DFT results

[DFT (PBEsol)] Hf₂S₂TeSe, 2D sheet (remark: doubtful: the cell and its end members may not have kept one structure): enthalpy of mixing from the two-dimensional end members HfSTe and HfSSe of the same structure type = 1.786 meV atom⁻¹